First-principles data

C2H6Br5SeTa (Cmc21) / HSE06+D3(BJ) / calculated smallest direct gap: 2.920 eV / hole eff. mass (directional harmonic avg.): 2.043 m_e
Sn2FeMgO6 (R3) / SevenNet-l3i5 (machine-learned potential) / minimum optical phonon frequency ω_min at the Γ point (imaginary modes negative): 124.9 cm^-1
ordered Zr0.5Ti1.5Pt2InSb (C2) / r2SCAN meta-GGA / cell volume per atom: 20.3 Å^3/atom
orthorhombic MgSiN2 / r2SCAN meta-GGA / conduction-band effective mass: 0.36 m_e